Computed values

Ca3Pt3Ga8 (C2/m) by r2SCAN => single-crystal elastic constant C46 -9.8 GPa
AgSnAsS4 (Imma) by r2SCAN + SOC => valence-band spin splitting Δv 0.00 meV, valence-band spin-splitting strength αv 0.00 eV Å, spin-splitting energy ΔE (CB) 0.00 meV, spin-splitting parameter α of the conduction band 0.00 eV Å
Y3ZnC3 (Pmma) by r2SCAN+rVV10 => mean interband ε″ (800–2500 nm) 19
Cu2NiAlS4 (C2) by r2SCAN => largest local spin moment inside an integration sphere 1.27 μ_B
Rh6PdPt2 (P42/mnm) by r2SCAN => saturation magnetisation μ_0M_s 0.062 T, spin polarization at the Fermi level 8 %
Bi5Al2O12 (C2/m) by r2SCAN => mean atoms-in-molecules (AIM) charge on Bi 2.14 e, mean atoms-in-molecules (AIM) charge on Al 2.58 e, mean atoms-in-molecules (AIM) charge on O -1.32 e
C32H30N10O4S2 (P-1) by r2SCAN+rVV10 => E_hull 232 meV/atom, E_coh per atom 5.00 eV per atom, mass per unit volume 1.52 g cm⁻³
La2ONCl (C2/m) by r2SCAN shifted to the HSE06 gap => refractive index n for 589 nm light polarised at 13° to the c axis 2.07, real part of the refractive index for E ∥ b at 589 nm 2.21, refractive index at 589 nm for light polarized at 52° to a 2.25